Calculated properties

breakdown of Zn(C₂H₅)₂* into Zn(C₂H₅)* and C₂H₅* on an Ir(111) surface carrying a preadsorbed Cl layer of 6.8 atoms per nm², 1.03 nm² surface supercell; harmonic transition-state theory on rev-vdW-DF2 (remark: this method missed its lab check on clean surfaces' barriers; the saddle is mainly another motion than the bond's breaking; may be too fast, as any rise to the separated fragments isn't counted); base-10 logarithm of the reaction probability per incident gas molecule at 300 °C, if not blocked by the layer 0.0
reaction AlH(CH3)2* → AlH(CH3)* + CH3* on Al/Ni-terminated NiAl(110) precovered with 2.4 dmap per nm², 1.64 nm² cell, dmap: 1-dimethylamino-2-propoxide; harmonic transition-state theory on r2SCAN+rVV10//rev-vdW-DF2 (remark: the same calculation in rev-vdW-DF2 missed its lab check on clean surfaces' barriers; the layer has a lower arrangement that the search missed; any barrier to entering the layer is left out); base-10 logarithm of the reaction probability per incident gas molecule at 300 °C, if not blocked by the layer 0.0
reaction Ru(Me-amd)2(CO)2* → Ru(Me-amd)2(CO)* + CO* on Ru(0001) precovered with 5.7 CO per nm², 1.59 nm² cell, Me-amd: N,N'-dimethylacetamidinate; harmonic transition-state theory on RPBE//rev-vdW-DF2 (remark: may be too fast, as any rise to the separated fragments isn't counted); base-10 logarithm of the reaction probability per incident gas molecule at 300 °C, if not blocked by the layer -26.9
reaction Al(CH3)3* → Al(CH3)2* + CH3* on Al-terminated γ-TiAl(110) precovered with 8.8 Cl per nm², 1.37 nm² surface supercell; harmonic transition-state theory on optB88-vdW//rev-vdW-DF2 (remark: the same calculation in rev-vdW-DF2 missed its lab check on clean surfaces' barriers; the layer has a lower arrangement that the search missed; the surface itself rearranges; counts from the reactant's rearranged layer; the search may have missed a lower arrangement of the layer; may include a further rebuilding of the surface; the layer is metastable; any barrier to entering the layer is left out); base-10 logarithm of the reaction probability per incident gas molecule at 300 °C, if not blocked by the layer -2.3